First-principles data

When gaseous Se(NEtMe)(OH) (name: (ethylmethylamido)(hydroxo)selenium) is calculated with ωB97M-V without VV10//ωB97X-D3(BJ) (remark: not checked against measurements), the mean static electronic polarizability volume α′ is 11.9 Å3.

When gaseous Mn(MeCp)(CO) (name: carbonyl(methylcyclopentadienyl)manganese) is calculated with ωB97M-V without VV10//ωB97X-D3(BJ) (remark: not checked against measurements), the mean static electronic polarizability volume α′ is 18.0 Å3.